Computed values

4H-silicon carbide (space group P6₃mc, No. 186), Hᵢ–C_Si, 4H polytype, charge +1, Cs symmetry, local vibrational mode: the 5th highest of 6, mostly of atoms other than the defect's H and C, in a phonon gap
functional: r2SCAN meta-GGA
E_kin(atom)/E_kin(mode) for one C at 1.53 Å from the defect C: 0.30
E_kin(atom)/E_kin(mode) for one C at 1.54 Å from the defect C: 0.18
squared amplitude of the normalized mass-weighted eigenvector on a C atom 1.09 Å from the defect H: 0.15
fraction of the mode's kinetic energy localized on the defect's H atom: 0.03

adsorbate-free Ru(0001), C atom (bonded to 2 H, N and C; one of 2 alike) of intact adsorbed SiMe3(NEt2), 0.99 nm⁻² coverage
functional: RPBE ΔSCF on r2SCAN+rVV10 geometries
remark: its lab check passed, but had no case like this
C 1s core-electron binding energy (CEBE) from EF on a scale anchored to one measured line: 285.67 eV

freestanding (100)-oriented film of rocksalt GaN (Fm-3m, 6 cation layers thick), uncovered surfaces
functional: r2SCAN+rVV10
remark: not checked against measurements
surface stress component parallel to the 2.98 Å lattice vector (positive = tensile): 4.17 N/m
surface stress ⊥ 2.98 Å cell edge (+ tensile, − compressive): 4.12 N/m
absolute value of the shear surface stress τxy with x parallel to the 2.98 Å lattice vector: 0.01 N/m

gas-phase dissociative ionization e⁻ + Al(vinyl) → Al⁺ + C2H3 + 2 e⁻
functional: PBE0-D3(BJ)//ωB97X-D3(BJ)
remark: not checked against measurements
0 K thermochemical limit for the reaction: 9.38 eV

hydroxylated bixbyite In2O3(111), with 3.4 bridging OH per nm², band of the O-H stretch of OH bonded to three In (3 modes per cell), 1.8 nm² cell
functional: DFT (PBEsol)
remark: such values missed their lab check in r2SCAN+rVV10
intensity-weighted band centre (harmonic): 3687 cm⁻¹

gas-phase dissociative ionization e⁻ + Si(tBu)F2 → Si(tBu)F + F⁺ + 2 e⁻
functional: B2GP-PLYP-D3(BJ)//ωB97X-D3(BJ)
remark: not checked against measurements
0 K thermochemical limit for the reaction: 22.63 eV

CCC adsorbate on Al₃Ta(110), Al-terminated
functional: rev-vdW-DF2
Bader charge on the adsorbate (net): -2.89 e
work function change upon adsorption at one adsorbate per 1.4 nm²: 0.12 eV
maximum harmonic vibrational wavenumber of the adsorbate: 1731 cm⁻¹

Si (silicon) (space group Fd3̄m, No. 227), Sn_Si at the (111) intrinsic stacking fault, charge state 0, relative to its bulk site
functional: r2SCAN (VASP)
remark: not checked against measurements
site energy ΔE in a hexagonal (ABA) stacking environment, 0.4 Å from the central plane of the planar defect: -0.071 eV
site energy ΔE in a hexagonal (ABA) stacking environment, 2.8 Å from the central plane of the planar defect: -0.051 eV
site energy at 3.6 Å from the fault center (cubic stacking): -0.015 eV
site energy at 5.9 Å from the fault center (cubic stacking): 0.003 eV
site energy at 9.8 Å from the fault center (cubic stacking): 0.000 eV

SiCl3I adsorbed on Si-terminated Mo3Si(110)
functional: rev-vdW-DF2
remark: an adsorbed state has a lower form, perhaps behind a barrier
minimum adsorbate–surface I–Mo distance: 2.94 Å
d_max(Cl-Si) within the adsorbate: 2.05 Å
length of the Si–I bond in the adsorbed state: 2.50 Å

amorphous In-Ga-Zn oxide (In:Ga:Zn = 2:1:2), O atom (bonded to 1 In and 2 Zn; 3.08 Å from the defect) at an O vacancy (charge 0; the missing O was bonded to 3 In; nearest metals In at 1.8 Å, In at 1.9 Å, In at 2.5 Å, In at 3.2 Å and Zn at 3.5 Å)
functional: r2SCAN meta-GGA
remark: such values missed their lab check; a learned potential made the glass
C_Q(¹⁷O): 4.78 MHz
quadrupolar asymmetry parameter ηQ: 0.28

splitting of CF₃C(O)CCO* into co-products CC(CF₃)O* and CO* on the (211) face of iridium
functional: harmonic transition-state theory on r2SCAN+rVV10//rev-vdW-DF2
remark: the same calculation in rev-vdW-DF2 missed its lab check on barriers
log10 of the forward rate constant in s⁻¹ at 200 °C: 6.7
log10 of the forward rate constant in s⁻¹ at 300 °C: 8.0
log10 of the forward rate constant in s⁻¹ at 400 °C: 8.9
log10 kb (s⁻¹ per site, unit coverages) at 300 °C: -6.0

interstitial O at the coincidence interface of IrAl(110) with Ta-terminated WC-type TaN(0001), A = 1.14 nm² per solute, coincidence lattice of 9:16 surface meshes, azimuthal rotation 5.9°, TaN strained by -0.4% and -4.2%
functional: r2SCAN meta-GGA
remark: not checked against measurements; an idealized interface, with no sites tried inside the TaN
most negative segregation energy from an interstitial site in bulk IrAl (negative if segregation is favoured): -3.63 eV

unsupported monoclinic θ-Al₂O₃(001) film (C2/m, 6 cation layers), Miller indices referred to a 11.8 × 2.9 × 5.6 Å cell, under -2% biaxial strain, clean surfaces
functional: r2SCAN+rVV10
remark: the same calculation in HSE06 missed its lab check; the k-mesh can miss a band edge
average bulk-referenced IP of the two surfaces: 7.19 eV

ZnTe (zinc telluride), La_Zn
functional: DD-RSH-CAM
remark: this charge state isn't settled
shortest La–Te separation, defect charge +1: 2.97 Å
off-center distance of the La dopant, charge state +1: 1.52 Å
shortest La–Zn separation, defect charge 0: 3.01 Å
off-center distance of the La dopant, charge state 0: 1.97 Å
shortest La–Zn separation, defect charge -1: 2.96 Å
off-center distance of the La dopant, charge state -1: 1.25 Å

gaseous FeBr(CO)2, name: bromodicarbonyliron
functional: PBE0-D3(BJ)//ωB97X-D3(BJ)
remark: not checked against measurements; a ground state's spin is unsure
first vertical ionization energy: 8.25 eV
first adiabatic ionization energy: 7.86 eV
electron affinity at the fixed neutral geometry: 1.63 eV
adiabatic EA: 2.10 eV

HCHO on Al-terminated θ-CuAl₂(001)
functional: rev-vdW-DF2
minimum adsorbate–surface C–Al distance: 2.04 Å
minimum adsorbate–surface O–Al distance: 1.88 Å
length of the C–H bond in the adsorbed state: 1.10 Å
length of the C–O bond in the adsorbed state: 1.51 Å

Ta–Pt pair (neutral atoms, isolated), lowest electronic state found, head-on collision, vs. center-of-mass energy
functional: scalar-relativistic LDA
remark: not checked against measurements; lacks spin-orbit coupling, which matters here
r_min at 1 eV: 1.709 Å
r_min at 3 eV: 1.672 Å
r_min at 10 eV: 1.576 Å
r_min at 30 eV: 1.426 Å
r_min at 100 eV: 1.207 Å

Ga₂O₃ in the amorphous state, Ga atom (bonded to 4 O; 3.27 Å from the defect) at interstitial H (charge -1; as a hydroxyl; nearest metals Ga at 2.2 Å, Ga at 2.7 Å, Ga at 3.0 Å, Ga at 3.2 Å and Ga at 3.3 Å)
functional: r2SCAN meta-GGA
remark: not checked against measurements; a learned potential made the glass; metals trap two of the electrons, and in HSE06 such forms are almost never as stable as charge +1; includes a lasting rearrangement of the glass; without the cell's charged background, about 0.2 eV higher per unit of positive charge; with the core hole its sign may differ
initial-state chemical shift of the Ga 1s binding energy from its mean in the defect-free film: -0.18 eV
Ga 1s binding energy shift in the initial-state approximation, relative to the same atom without the defect: -0.19 eV

substitutional nitrogen impurity (N_O) in low-density (5.53 g cm⁻³) amorphous InGaZnO₄, at an O site originally bonded to Ga at 1.88 Å, Zn at 1.99 Å, Ga at 2.02 Å, In at 2.31 Å
functional: HISS
remark: a learned potential made the glass; not checked against measurements, and a related check on crystals missed; a single hole may be bound too weakly; one site in one model
effective correlation energy U_eff: -1.32 eV

polar Pca2₁ Hf₀.₅Zr₀.₅O₂ with cation-site fractions of 3.12% Al and 3.12% Ta, all stresses relaxed to zero, one SQS model Hf₁₅Zr₁₅AlTaO₆₄, homogeneous (not domain-wall) switching with polar and spacer layers swapped
functional: r2SCAN meta-GGA
remark: not checked against measurements; another path to the same state is lower
energy barrier for polarization reversal: 44.8 meV per formula unit

zinc-blende Ge₀.₅Si₀.₅ (space group F4̄3m, No. 216), Alᵢ, modeled as ordered, q = +1 defects at 1E20/cm³, no phonon scattering by electrons or holes
functional: r2SCAN + T-matrix and Boltzmann transport
remark: this method missed its lab check on dopants that give free carriers; the real, disordered material conducts heat much less well
avg. phonon-defect scattering rate (ΔIFC only, f = 0.5 THz): 0.0060 ns⁻¹
avg. phonon-defect scattering rate (ΔIFC only, f = 1 THz): 0.091 ns⁻¹
avg. phonon-defect scattering rate (ΔIFC only, f = 1.5 THz): 0.52 ns⁻¹
avg. phonon-defect scattering rate (ΔIFC only, f = 2 THz): 3.0 ns⁻¹
avg. phonon-defect scattering rate (ΔIFC only, f = 3 THz): 39 ns⁻¹
avg. phonon-defect scattering rate (ΔIFC only, f = 4 THz): 43 ns⁻¹

bare Ge(100), with buckled dimers (p(2×2)), etch step PF3(g) → F (on 1 Ge) + PF2 (on 1 Ge) (PF3 breaking its P-F bond), 1.28 nm² cell
functional: HSE06-D3(BJ)//r2SCAN+rVV10
remark: its k-points omit Γ, so the gap may be too wide
calculated band gap of the thin slab before the reaction step, including surface states: 0.75 eV
vacuum-aligned HOMO level of the starting slab: -5.08 eV
E_LUMO − E_vac of the slab before reaction: -4.33 eV
calculated thin-slab bandgap (transition state, surface states included): 0.83 eV
calculated thin-slab band gap including surface states with the products adsorbed: 0.79 eV

a-SiO₂ surface with OH coverage of 4.1 nm⁻², etch step (*O)Si(OH)3 + H3PO4(g) → *OH + Si(OH)3(OPO(OH)2)(g) (H3PO4 breaking the last Si-O back bond; once the site has reacted with 2 H2O), Si center with Si-O distances of 1.61, 1.61, 1.63 and 1.65 Å before reaction, 1.63 Å bond cleaved, 1.45 nm² simulation cell
functional: rev-vdW-DF2//r2SCAN+rVV10
remark: r2SCAN+rVV10 missed its lab check on barriers; a higher saddle may lie on the way; one patch of a glass that a learned potential made; one site of one small amorphous model; the surface is metastable, as it has a lower form
energy barrier from the adsorbed reactants to the transition state: 1.89 eV
transition-state energy relative to the separated reactants: 0.37 eV
reverse barrier from the adsorbed products: 1.03 eV
overall activation barrier including desorption (largest uphill energy difference from any state to a later one): 1.89 eV

hafnium germanide (Hf₃Ge₂) (space group P4/mbm, No. 127), relaxed using the r2SCAN functional
functional: r2SCAN with spin–orbit coupling
ρ₀λ product along a (constant mean free path approximation): 18.8 ×10⁻¹⁶ Ω m²
resistivity–mean free path product for transport along c, constant-λ approximation: 13.3 ×10⁻¹⁶ Ω m²
resistivity × mean free path (constant MFP, based on direction-averaged conductivity): 16.5 ×10⁻¹⁶ Ω m²